Simulation summary

Crystal & Space group & Case & Method & Remark & Result \\
\hline
Cs2LiAuF6 & I4/mmm & - & MACE-MPA-0 (machine-learned potential) & - & volume per atom 19.5 Å3/atom \\
Y2Se3 & C2/m & under biaxial strain of -3% in the (001) plane & PET-OMat-S (machine-learned potential) & - & lowest optical-branch frequency at the BZ center (negative for an imaginary mode) 75.11 cm⁻¹ \\
ZnSiF6 & R-3 & - & AM05 & - & ΔEf -2.92 eV atom⁻¹ \\
MgYIr2Ge2 & P-3m1 & - & SevenNet-0 (machine-learned potential) & - & volume per atom 17.7 Å3/atom \\
Ga2B2N3Sb & R3m & - & HSE & - & ΔEf 0.02 eV atom⁻¹ \\
SnSiGe2 & Pmm2 & -2.4% [100] uniaxial strain, lateral dimensions fixed & GGA-PBEsol & - & E(ε) − E(0) 5.714 meV/atom; uniaxial tensile stress (negative in compression) -3.133 GPa \\
AsSBr & P21/m & - & HSE06+D3 & - & lowest optical-branch frequency at the BZ center (negative for an imaginary mode) -83.55 cm⁻¹ \\
Pb3CdSe4 & C2/m & under biaxial strain of -2.25% in the (010) plane & GGA-PBEsol & without LO-TO splitting & highest phonon wavenumber at q = 0 (without LO–TO splitting) 158 cm⁻¹ \\
Hf2PdIn & P4/mmm & - & GGA-PBEsol & - & volume per atom 19.1 Å3/atom \\
Ba2PdAuP2 & P-6m2 & - & r²SCAN & - & lowest optical-branch frequency at the BZ center (negative for an imaginary mode) 60.59 cm⁻¹ \\
MgMoSe4 & P2/c & - & HSE & - & near-Fermi-level density of states (DOS, window half-width ≈ 0.4 eV) 0.195 states/eV per atom \\
Li2CdSnSe2Te2 & C2 & - & HSE & - & computed band gap Eg 1.86 eV \\
Sr3Ca3GeO8 & C2/m & - & AM05 & doubtful: it includes the strain energy of another functional's geometry & enthalpy of mixing ΔH_mix from the Fm-3m end members Ca6GeO8 and Sr6GeO8 29.73 meV/atom \\
TaPt2 & Immm & external pressure of 3 GPa & r²SCAN & - & near-Fermi-level density of states (DOS, window half-width ≈ 0.2 eV) 0.489 states/eV per atom; avg. Fermi velocity vF 6.443 10⁵ m/s \\
LaBrI2 & P21/m & - & PET-OMat-S (machine-learned potential) & - & arithmetic mean of the Voigt and Reuss shear moduli 9.99 GPa; modulus of elasticity (Hill average) 25.24 GPa; Poisson's ratio (Hill) 0.264; longitudinal sound velocity vl (polycrystalline) 2.447 km s⁻¹; isotropic aggregate VS 1.387 km s⁻¹; ΘD (elastic) 136.8 K \\
Pb2SrS3 & P-3m1 & - & LDA & - & bulk elastic modulus 64 GPa \\